compound, symmetry, case, theory, computed band gap [eV]
Fe3Li2Ni9P7, P-6, -, r²SCAN, 0.00
Br3RbRu, Pm-3m, no spin, r2SCAN+rVV10, 0.00